First-principles data

Compound, Symmetry, System, Method, Remark, Result, measured
Fe3Co3Pd2, P4mm, -, TM, -, average DOS within approximately ±0.2 eV of the Fermi level 0.568 states/eV per atom; spin polarization near E_F -48.06 %; maximum site-projected spin moment 2.923 μB, -
magnesium titanate, R-3, "R-3 ordered phase, 62% dissimilar pairs", PBEsol, -, enthalpy of formation -2.99 eV per atom, "MgTiO3 (geikielite, rhombohedral, R-3): formation enthalpy -1573 kJ/mol (298 K)"
HgInBr4, P-1, -, LDA, doubtful: it includes the strain energy of another functional's geometry, enthalpy of formation -0.91 eV per atom, -
CoFe5, Amm2, keeping the CoNi5 lattice, HSE06, -, computed VBM–CBM gap 0.00 eV, -